When an In atom (neighbours O at 2.11, 2.11, 2.18, 2.19 and 2.32 Å; H at 1.97 Å; nearest metal In at 3.22 Å; 1.97 Å from the defect) at an O vacancy holding one H (charge -1; as H on metal; the missing O was bonded to 3 In; nearest metals In at 1.7 Å, In at 2.3 Å, In at 2.5 Å, In at 3.0 Å and In at 3.0 Å) in amorphous In-Zn oxide (In:Zn = 2:1) is calculated with LAK on r2SCAN geometries (remark: such values missed their lab check, which had only other elements; a learned potential made the glass; the structure isn't a minimum in HSE06; it may ionize in a larger cell; metals trap two of the electrons, and in HSE06 such forms are almost never as stable as charge +1), the ¹¹⁵In C_Q is 264 MHz and the quadrupole asymmetry parameter η is 0.15. When an In atom (bonded to 5 O; 2.73 Å from the defect) at interstitial H (charge +1; as a hydroxyl; nearest metals Zn at 2.3 Å, In at 2.7 Å, Zn at 2.8 Å, In at 2.9 Å and Zn at 3.0 Å) in amorphous indium-zinc oxide (1:2 In:Zn) is calculated with HSE06 on r2SCAN geometries (remark: such values missed their lab check, which had only other elements; a learned potential made the glass; includes a lasting rearrangement of the glass), the ¹¹⁵In C_Q is 160 MHz. When an In atom (bonded to 5 O; 3.96 Å from the defect) at an O vacancy holding two H (charge 0; as two H on metals; the missing O was bonded to 3 In; nearest metals In at 1.8 Å, In at 2.2 Å, In at 2.3 Å, In at 3.1 Å and In at 3.3 Å) in amorphous indium-zinc oxide (5:1 In:Zn) is calculated with r2SCAN meta-GGA (remark: such values missed their lab check, which had only other elements; a learned potential made the glass; includes a lasting rearrangement of the glass), the ¹¹⁵In C_Q is -154 MHz and the quadrupole asymmetry parameter η is 0.23. When an In atom (bonded to 6 O at 2.06 to 2.32 Å) in amorphous In-Ga-Zn oxide (In:Ga:Zn = 3:2:1) (defect-free, quenched sample 7) is calculated with LAK on r2SCAN geometries (remark: such values missed their lab check, which had only other elements; a learned potential made the glass), the ¹¹⁵In C_Q is 222 MHz. When an In atom (bonded to 6 O at 2.09 to 2.32 Å) in amorphous indium-gallium oxide (2:1 In:Ga) (defect-free, quenched sample 5) is calculated with r2SCAN with semicore states (remark: such values missed their lab check, which had only other elements; a learned potential made the glass; the sign means little, as η is near 1), the ¹¹⁵In C_Q is -201 MHz. When an In atom (bonded to 6 O; to 5 O without the defect; 2.77 Å from the defect) at interstitial H (charge -1; as a hydroxyl; nearest metals Ga at 2.6 Å, Ga at 2.7 Å, In at 2.7 Å, In at 2.8 Å and In at 3.2 Å) in amorphous In-Ga-Zn-O (In:Ga:Zn = 3:1:1) is calculated with r2SCAN meta-GGA (remark: such values missed their lab check, which had only other elements; a learned potential made the glass; metals trap two of the electrons, and in HSE06 such forms are almost never as stable as charge +1; the sign means little, as η is near 1), the ¹¹⁵In C_Q is -152 MHz and the quadrupole asymmetry parameter η is 0.93. When an In atom (bonded to 5 O at 2.04 to 2.32 Å) in amorphous indium-gallium oxide (1:1 In:Ga) (defect-free, quenched sample 7) is calculated with LAK on r2SCAN geometries (remark: such values missed their lab check, which had only other elements; a learned potential made the glass), the ¹¹⁵In C_Q is -409 MHz. We ran r2SCAN with semicore states on an In atom (bonded to 5 O at 2.08 to 2.23 Å) in melt-quenched amorphous InGaZnO₄ (quench rate 3 K/ps) (defect-free, quenched sample 6) (remark: such values missed their lab check, which had only other elements; a learned potential made the glass) and found that its ¹¹⁵In C_Q is -277 MHz. When an In atom (bonded to 5 O at 2.05 to 2.26 Å) in a-In₂O₃ (defect-free, quenched sample 5) is calculated with r2SCAN with semicore states (remark: such values missed their lab check, which had only other elements; a learned potential made the glass), the ¹¹⁵In C_Q is 235 MHz. We ran r2SCAN meta-GGA on an In atom (with a share of the trapped electrons; neighbours O at 2.16, 2.17 and 2.21 Å; nearest metal Zn at 2.77 Å; 1.7 Å from the defect) at an O vacancy (charge 0; the missing O was bonded to 2 In and 2 Zn; nearest metals In at 1.7 Å, Zn at 1.9 Å, Zn at 2.1 Å, In at 2.9 Å and Zn at 3.2 Å) in amorphous indium-zinc oxide (1:5 In:Zn) (remark: such values missed their lab check, which had only other elements; a learned potential made the glass; it may ionize in a larger cell) and found that its ¹¹⁵In C_Q is 331 MHz and its quadrupole asymmetry parameter η is 0.34. When an In atom (bonded to 5 O; 3.53 Å from the defect) at interstitial H (charge -1; as H on metal; nearest metals Ga at 1.5 Å, Ga at 2.8 Å, Ga at 3.0 Å, Ga at 3.3 Å and In at 3.4 Å) in amorphous indium-gallium oxide (1:2 In:Ga) is calculated with LAK on r2SCAN geometries (remark: such values missed their lab check, which had only other elements; a learned potential made the glass; usually not the lowest form at this charge), the ¹¹⁵In C_Q is -218 MHz. When an In atom (bonded to 5 O and 1 H; to 6 O without the defect; 2.09 Å from the defect) at an O vacancy holding one H (charge -1; as H on metal; the missing O was bonded to 3 In and 1 Zn; nearest metals In at 2.0 Å, In at 2.0 Å, Zn at 2.3 Å, In at 2.5 Å and In at 3.7 Å) in amorphous In-Ga-Zn-O (In:Ga:Zn = 5:1:3) is calculated with r2SCAN meta-GGA (remark: such values missed their lab check, which had only other elements; a learned potential made the glass; it may ionize in a larger cell; metals trap two of the electrons, and in HSE06 such forms are almost never as stable as charge +1), the ¹¹⁵In C_Q is -135 MHz and the quadrupole asymmetry parameter η is 0.74. When an In atom (bonded to 5 O; 2.75 Å from the defect) at an O vacancy holding one H (charge +1; as H on metal; the missing O was bonded to 3 In and 1 Zn; nearest metals In at 2.2 Å, In at 2.3 Å, Zn at 2.7 Å, In at 2.7 Å and Zn at 3.6 Å) in amorphous In-Ga-Zn-O (In:Ga:Zn = 10:1:1) is calculated with r2SCAN meta-GGA (remark: such values missed their lab check, which had only other elements; a learned potential made the glass), the ¹¹⁵In C_Q is -422 MHz and the quadrupole asymmetry parameter η is 0.27. We ran LAK on r2SCAN geometries on an In atom (bonded to 6 O; to 5 O without the defect; 3.70 Å from the defect) at an O vacancy (charge 0; the missing O was bonded to 4 In; nearest metals In at 1.8 Å, In at 2.1 Å, In at 2.2 Å, In at 2.8 Å and In at 3.5 Å) in amorphous In-Ga-Zn oxide (In:Ga:Zn = 4:1:1) (remark: such values missed their lab check, which had only other elements; a learned potential made the glass; includes a lasting rearrangement of the glass) and found that its ¹¹⁵In C_Q is 124 MHz. When an In atom (bonded to 5 O at 2.06 to 2.20 Å) in amorphous In-Ga oxide (In:Ga = 3:1) (defect-free, quenched sample 7) is calculated with r2SCAN with semicore states (remark: such values missed their lab check, which had only other elements; a learned potential made the glass), the ¹¹⁵In C_Q is -174 MHz. When an In atom (bonded to 4 O at 2.01 to 2.15 Å) in amorphous indium-zinc oxide (1:1 In:Zn) (defect-free, quenched sample 7) is calculated with r2SCAN with semicore states (remark: such values missed their lab check, which had only other elements; a learned potential made the glass), the ¹¹⁵In C_Q is 304 MHz. When an In atom (bonded to 5 O; to 6 O without the defect; 2.49 Å from the defect) at an O vacancy with one H 3.7 Å away (charge +1; as H on metal; the missing O was bonded to 3 In and 2 Zn; the metals nearest to the vacant site are Zn at 2.2 Å, In at 2.2 Å, In at 2.3 Å, In at 2.5 Å and Zn at 2.5 Å) in amorphous In-Ga-Zn oxide (In:Ga:Zn = 2:1:3) is calculated with r2SCAN meta-GGA (remark: such values missed their lab check, which had only other elements; a learned potential made the glass), the ¹¹⁵In C_Q is -221 MHz and the quadrupole asymmetry parameter η is 0.55.